Simulation summary

Compound & Space group & Case & Method & Bromine Bader net charge at a total defect charge of +3 [e] & Bromine Bader net charge at a total defect charge of +2 [e] & Bromine Bader net charge at a total defect charge of +1 [e] & Bromine Bader net charge at a total defect charge of 0 [e] & Bromine Bader net charge at a total defect charge of -1 [e] \\
\hline
carbon & Fd-3m & Br substitutional (Br$_{C}$) & r²SCAN & 0.54 & 0.59 & 0.65 & 0.53 & 0.37 \\